| crystal | symmetry | case | functional | result |
|---|---|---|---|---|
| PbCu2O3 | Pmmn | - | r²SCAN+U+rVV10 | frequency of the lowest-lying optical mode 31 cm-1 |
| BaCd₂Li₃Sb₄Y | #156 | temperature: 300 | Boltzmann equation in r²SCAN | directionally averaged lattice thermal conductivity κ_L at room temperature from the r2SCAN phonon BTE 1.51 W m-1 K-1; r2SCAN BTE phonon thermal conductivity κ_ph in the direction of poorest heat conduction at room temperature 1.04 W m-1 K-1; lattice thermal conductivity anisotropy ratio κ_max/κ_min at room temperature (BTE, r2SCAN) 1.68; mean ratio of phonon line width to phonon frequency at room temperature (DFT-BTE, r2SCAN) 3.71 %; proportion of κ_L due to wave-like phonon tunnelling at room temperature (Boltzmann equation, r2SCAN) 8.83 % |
| BiIr₅Sn₆(111) surface | #107 | - | r2SCAN | surface energy σ 1.08 J m⁻² |
| O₄SbY | #15 | - | r2SCAN | density ρ 6.13 g/cm3; E_hull (compound itself excluded from the hull) 41 meV/atom; cohesive energy E_c 5.59 eV atom⁻¹ |
| PtGa | P6/mmm | (20-21) surface | r2SCAN | work function φ 4.67 eV |
| K2MgGeO4 | Pca21 | - | r2SCAN | shear modulus μ 29 GPa; modulus of elasticity 75 GPa |
| C₁₂Na₄NiPd | #123 | - | HSE06, of the electrons alone, at long wavelengths | birefringence Δn 0.052; n 1.998 |
| NpO₄Tl | #14 | - | r2SCAN | bulk modulus B_0 43 GPa |